First-principles data

Q: What does r²SCAN+U give for VSb4O12 [P1]?
A: The modulus of the V atomic spin moment with SO coupling is 0.78 Bohr magnetons and the total spin magnetic moment with spin-orbit coupling is 1.00 μB per formula unit.